DFT results

scheelite-type BaMoO4 (I41/a) by optB86b-vdW -> theoretical widest gap in the density of states around EF 4.219 eV, theoretical energy gap between occupied and unoccupied states 4.219 eV; vs experiment: optical gap 4.5 eV (scheelite, powder, ball-milled 5 h at 500 rpm, crystallite size 24 nm, UV-Vis absorption)
Ga₇AlTe₄Se₄ (P3m1), Pb-on-Ga substitution (site 5 of 7), 1/21 substitution by CAM-B3LYP (remark: doubtful) -> theoretical widest gap in the density of states around EF 1.126 eV, net magnetic moment of the simulation cell (spin only) 1 μ_B
chalcopyrite CuGaS₂ (I-42d), Se-on-Ga substitution, Se doping level: 10% by hybrid DFT (HSE06) -> theoretical widest gap in the density of states around EF 1.206 eV, theoretical energy gap between occupied and unoccupied states 0.845 eV, net magnetic moment of the simulation cell (spin only) 1 μ_B, largest local magnetic moment (spin contribution) 0.276 μ_B; vs experiment: undoped CuGaS2 (chalcopyrite, I-42d): band gap 2.5 eV (298 K)
SrO₂ (Cmcm), Ba-on-Sr substitution, Ba doping level: 25% by GW (G0W0 from HSE06) -> theoretical widest gap in the density of states around EF 5.567 eV, theoretical energy gap between occupied and unoccupied states 5.567 eV
SrBiNO₅ (P1) by DD-r2SCANH+SOC -> theoretical widest gap in the density of states around EF 4.808 eV, theoretical energy gap between occupied and unoccupied states 4.808 eV
Ca₃Mg₂Cu₂P₄ (P-3m1), neutral missing Ca atom (12-fold site), 33 atoms per supercell by hybrid DFT (HSE06) -> theoretical widest gap in the density of states around EF 0.864 eV, theoretical energy gap between occupied and unoccupied states 0.000 eV
LiGaAs₂O₇ (C2) by DD-r2SCANH -> theoretical widest gap in the density of states around EF 6.806 eV, theoretical energy gap between occupied and unoccupied states 6.806 eV
Mg₂Cd₅HgTe₈ (Cm), Sb-on-Te substitution (site 4 of 6), Sb doping level: 12.5% by WC -> theoretical widest gap in the density of states around EF 0.606 eV, theoretical energy gap between occupied and unoccupied states 0.000 eV
BaNCOI (Pnma), Si-on-C substitution, 1/8 substitution by hybrid DFT (HSE06) -> theoretical widest gap in the density of states around EF 3.767 eV, theoretical energy gap between occupied and unoccupied states 3.767 eV
orthorhombic Cd₂SnO₄ by DFT (r2SCAN) -> theoretical widest gap in the density of states around EF 1.129 eV, theoretical energy gap between occupied and unoccupied states 1.129 eV
Sc4InGaN6 (Pmm2), neutral Sc vacancy (site 4 of 4), 24-atom cell by DD-r2SCANH (remark: doubtful: the moment doesn't fit the electron count, so bands are partly filled on this k-mesh) -> theoretical widest gap in the density of states around EF 1.660 eV, theoretical energy gap between occupied and unoccupied states 0.000 eV, net magnetic moment of the simulation cell (spin only) 0.749 μ_B, largest local magnetic moment (spin contribution) 0.194 μ_B
Y₄Zr₃O₁₂ (P-1), P-on-O substitution (site 1 of 6), 1/24 substitution by revPBE0 (remark: doubtful) -> theoretical widest gap in the density of states around EF 2.478 eV
Mg2GeO4 (Fd-3m), Pd substituting for Ge, 1 in 8 by r2SCAN+D3(BJ) -> theoretical widest gap in the density of states around EF 1.945 eV, theoretical energy gap between occupied and unoccupied states 0.000 eV; vs experiment: Mg2GeO4 (spinel, Fd-3m): optical gap 5.1 eV (film, spectroscopic ellipsometry)
Hf₃ZrS₄Se₄ (P2/m), neutral missing Hf atom (site 2 of 3), 24 atoms per supercell by DD-r2SCANH -> theoretical widest gap in the density of states around EF 1.638 eV, theoretical energy gap between occupied and unoccupied states 1.638 eV
Mg₆NiO₈ (Fm-3m), neutral native Mg interstitial, 30 atoms per supercell by DD-RSH-CAM (remark: doubtful) -> theoretical widest gap in the density of states around EF 3.278 eV
SrI₂ (Pbca), Cl-on-I substitution (3-fold site), 1/16 substitution by r2SCAN+D3(BJ) -> theoretical widest gap in the density of states around EF 4.402 eV, theoretical energy gap between occupied and unoccupied states 4.402 eV
ZnWO4 (P2/c), Ga substituting for W, 1 in 4 by DD-RSH-CAM (remark: doubtful) -> theoretical widest gap in the density of states around EF 2.310 eV
MgO (Ibam), neutral interstitial H atom, 48 atoms per supercell by DFT (r2SCAN) -> theoretical widest gap in the density of states around EF 3.378 eV, theoretical energy gap between occupied and unoccupied states 0.000 eV; vs experiment: undoped MgO (magnesia, Fm-3m): band gap 7.8 eV
HgMnO₃ (R-3) by DSH -> theoretical widest gap in the density of states around EF 2.605 eV, theoretical energy gap between occupied and unoccupied states 2.605 eV, largest local magnetic moment (spin contribution) 3.254 μ_B
La₂ZnO₄ (C2/m) by DFT (LDA) -> theoretical widest gap in the density of states around EF 3.059 eV, theoretical energy gap between occupied and unoccupied states 3.059 eV
LiLaPtSn (F-43m), Ni-on-Pt substitution, 1/8 substitution by DFT (r2SCAN) -> theoretical widest gap in the density of states around EF 0.679 eV, theoretical energy gap between occupied and unoccupied states 0.679 eV
Ca2MnSbO6 (C2/m) by DFT (LDA) (remark: not the ground state) -> theoretical widest gap in the density of states around EF 0.459 eV, theoretical energy gap between occupied and unoccupied states 0.459 eV
NaAuC₂ (P4/mmm) by r2SCAN+D3(BJ)-ATM -> theoretical widest gap in the density of states around EF 1.160 eV, theoretical energy gap between occupied and unoccupied states 1.160 eV
delafossite YCuO₂ (R-3m), Lu-on-Y substitution, 1/7 substitution by DD-r2SCANH -> theoretical widest gap in the density of states around EF 4.488 eV, theoretical energy gap between occupied and unoccupied states 4.488 eV; vs experiment: undoped YCuO2 (phase not stated): optical gap 3.5 eV
Ag₂O₃ (Fdd2), Se-on-Ag substitution, Se doping level: 8.33% by BLYP -> theoretical widest gap in the density of states around EF 0.284 eV, theoretical energy gap between occupied and unoccupied states 0.000 eV
BaCuAs (I41md) by hybrid DFT (HSE06) -> theoretical widest gap in the density of states around EF 0.712 eV, theoretical energy gap between occupied and unoccupied states 0.712 eV
TeI₄ (P-1), neutral missing I atom (site 3 of 4), 30 atoms per supercell by B3LYP (remark: doubtful) -> theoretical widest gap in the density of states around EF 1.240 eV, theoretical energy gap between occupied and unoccupied states 1.240 eV
MgB₄ (Pnma), P-on-B substitution (6-fold site), 1/32 substitution by AK13 -> theoretical widest gap in the density of states around EF 0.202 eV, theoretical energy gap between occupied and unoccupied states 0.000 eV
Sn3Si13 (Cm) by MGGAC -> theoretical widest gap in the density of states around EF 0.781 eV, theoretical energy gap between occupied and unoccupied states 0.781 eV
Tl2CuAsO4 (P21) by DFT (LDA) -> theoretical widest gap in the density of states around EF 1.872 eV, theoretical energy gap between occupied and unoccupied states 1.872 eV
Ga₂AlPSb₂ (I-4m2), Sn-on-Sb substitution, 1/10 substitution by AM05 -> theoretical widest gap in the density of states around EF 0.258 eV, theoretical energy gap between occupied and unoccupied states 0.000 eV
thortveitite-type Sc₂Ge₂O₇ by AK13 -> theoretical widest gap in the density of states around EF 5.052 eV, theoretical energy gap between occupied and unoccupied states 5.052 eV